{"compound": "Al2SiTe", "space_group": "I-42d", "system": "Ge_Al defect, site fraction 1/16", "method": "DD-r2SCANH", "theoretical HOMO-LUMO gap [eV]": 0.000}
{"compound": "TiSe5", "space_group": "Cmcm", "system": "Bi substituting for Se (3-fold site), 5% Bi", "method": "HSE06+D3(BJ)", "theoretical HOMO-LUMO gap [eV]": 0.000}
{"compound": "delafossite CuO2Sc", "space_group": "R-3m", "system": "As_Cu defect, site fraction 1/7", "method": "Hartree-Fock", "theoretical HOMO-LUMO gap [eV]": 9.030}
{"compound": "N7Nb2Ta3V2", "space_group": "P3m1", "system": "W_Ta defect (site 2 of 3), 16.7% W-doped", "method": "optB86b-vdW+U", "theoretical HOMO-LUMO gap [eV]": 0.000}
{"compound": "AsCaN", "space_group": "P21/m", "method": "PBEsol", "theoretical HOMO-LUMO gap [eV]": 0.000}
{"compound": "Rb2PdF3Cl", "space_group": "Amm2", "method": "DD-r2SCANH", "theoretical HOMO-LUMO gap [eV]": 6.354}
{"compound": "Sn8Ge2S9Se", "space_group": "P1", "system": "neutral S vacancy (site 9 of 9), 40-atom cell", "method": "PBEsol", "theoretical HOMO-LUMO gap [eV]": 0.000}
{"compound": "CaFeO2Cl", "space_group": "C2/m", "system": "Na substituting for Ca, 1 in 6", "method": "HSE06", "remark": "not the ground state", "theoretical HOMO-LUMO gap [eV]": 0.939, "net spin magnetization integrated over the cell [Bohr magnetons]": 29, "max. atomic spin moment ms [Bohr magnetons]": 4.181}
{"compound": "C40 CrSi2", "space_group": "P6222", "system": "Te_Cr defect, 16.7% Te-doped", "method": "mBJ", "theoretical HOMO-LUMO gap [eV]": 0.000}
{"compound": "A-site-ordered perovskite Al4Mn3O12Y", "system": "Ge_Mn defect, site fraction 1/6", "method": "HSE06", "remark": "not the ground state", "theoretical HOMO-LUMO gap [eV]": 1.813, "net spin magnetization integrated over the cell [Bohr magnetons]": 21, "max. atomic spin moment ms [Bohr magnetons]": 4.558}
{"compound": "IPoSb", "space_group": "C2/m", "system": "Se_I defect, site fraction 1/12", "method": "LDA", "theoretical HOMO-LUMO gap [eV]": 0.000}
{"compound": "stannite Ag2CdSe4Sn", "system": "Cl_Se defect, site fraction 1/20", "method": "PBEsol", "theoretical HOMO-LUMO gap [eV]": 0.000, "theoretical widest band gap in the vicinity of the Fermi level [eV]": 0.238}
{"compound": "GeSi4", "space_group": "I41/a", "system": "neutral Si vacancy, 40-atom cell", "method": "HSE06", "theoretical HOMO-LUMO gap [eV]": 0.000}
{"compound": "HfPtS8Sn2", "space_group": "C2/m", "system": "In_Sn defect, site fraction 1/4", "method": "HSE06", "theoretical HOMO-LUMO gap [eV]": 0.000}
{"compound": "ordered In0.75Ga0.25P", "space_group": "R3m", "system": "Si_P defect (site 4 of 8), site fraction 1/24", "method": "LDA", "theoretical HOMO-LUMO gap [eV]": 0.000}
{"compound": "galena (PbS)", "space_group": "Fm-3m", "system": "Se substituting for S, 6.25% Se", "method": "PBEsol", "theoretical HOMO-LUMO gap [eV]": 0.183}
{"compound": "In2Ga4As5Sb", "space_group": "Pm", "system": "neutral As vacancy (site 2 of 5), 48-atom cell", "method": "HSE06", "remark": "doubtful", "theoretical HOMO-LUMO gap [eV]": 0.000}
{"compound": "Ge8Si3Sn", "space_group": "P1", "method": "LDA", "theoretical HOMO-LUMO gap [eV]": 0.029}
{"compound": "ordered In0.4Ga0.6P0.4Sb0.6", "space_group": "Cm", "system": "Cd_In defect (next to 2 P and 2 Sb), site fraction 1/6", "method": "LDA", "theoretical HOMO-LUMO gap [eV]": 0.000}
{"compound": "geikielite (MgO3Ti)", "space_group": "R-3", "system": "Fe_Ti defect, site fraction 1/8", "method": "HSE06", "theoretical HOMO-LUMO gap [eV]": 2.856}
{"compound": "C6CoCs2LiN6", "space_group": "Fm-3m", "system": "neutral V_N defect, 32-atom supercell", "method": "HISS", "theoretical HOMO-LUMO gap [eV]": 3.093, "net spin magnetization integrated over the cell [Bohr magnetons]": 1, "max. atomic spin moment ms [Bohr magnetons]": 0.561}
{"compound": "MgMn5O8", "space_group": "I-4m2", "method": "PBEsol", "remark": "not the ground state", "theoretical HOMO-LUMO gap [eV]": 0.000}
{"compound": "velikite (Cu2HgS4Sn)", "system": "Ni_Hg defect, site fraction 1/4", "method": "r2SCAN", "remark": "doubtful: the moment doesn't fit the electron count, so bands are partly filled on this k-mesh", "theoretical HOMO-LUMO gap [eV]": 0.000}
{"compound": "BeCu2SiTe4", "space_group": "I-42m", "system": "Cd_Cu defect, 12.5% Cd-doped", "method": "r2SCAN", "theoretical HOMO-LUMO gap [eV]": 0.000}
{"compound": "WAlO4", "space_group": "C2/m", "system": "Co substituting for Al, 25% Co", "method": "vdW-DF2", "theoretical HOMO-LUMO gap [eV]": 0.482}
{"compound": "stannite CdCu2Se4Sn", "system": "Sc_Cu defect, site fraction 1/10", "method": "HSE06", "theoretical HOMO-LUMO gap [eV]": 0.000}
{"compound": "CuC4N2H4Cl2", "system": "neutral C_N defect in a sheet, 26-atom supercell", "method": "HSE06", "theoretical HOMO-LUMO gap [eV]": 2.536, "net spin magnetization integrated over the cell [Bohr magnetons]": 1, "max. atomic spin moment ms [Bohr magnetons]": 0.680}
{"compound": "Ti4AlN3", "space_group": "P63/mmc", "system": "P substituting for N (site 2 of 2), 16.7% P", "method": "BEEF-vdW", "theoretical HOMO-LUMO gap [eV]": 0.000}
{"compound": "ordered Ga0.75Al0.25Te0.25Se0.75", "space_group": "P3m1", "system": "neutral V_Se defect (site 1 of 6), 64-atom supercell", "method": "rVV10", "remark": "doubtful: the cell, or its vacuum, may be too small for this result", "theoretical HOMO-LUMO gap [eV]": 0.163}
{"compound": "CrMg3N4", "space_group": "Pmn21", "system": "C_N defect (site 2 of 3), site fraction 1/16", "method": "r2SCAN+rVV10", "theoretical HOMO-LUMO gap [eV]": 0.537}
{"compound": "AgBC4N4", "space_group": "P-43m", "system": "Ti_Ag defect, site fraction 1/4", "method": "MGGAC", "remark": "doubtful: the run may have ended in a false, metastable or unconverged electronic or spin state", "theoretical HOMO-LUMO gap [eV]": 0.000}
{"compound": "ordered Hg0.5Zn0.5S0.5Se0.5", "space_group": "Pm", "method": "BEEF-vdW", "theoretical HOMO-LUMO gap [eV]": 0.019}